Simulation summary

Q: What does MN12-SX give for Al2SSe2 (Imm2) (on the lattice of Ga2SSe2)?
A: The computed lowest direct bandgap is 3.315 eV.

Q: What does HSEsol give for KInCl₃ (R3) (-0.5% biaxial strain parallel to (0001))?
A: The computed lowest direct bandgap is 3.306 eV.

Task: estimate the HSE06 result for TlHgFCl₂ (P2₁/m).
Answer: computed lowest direct bandgap 3.620 eV

Task: estimate the r²SCAN result for GeSi₅ (P3m1).
Answer: computed lowest direct bandgap 1.764 eV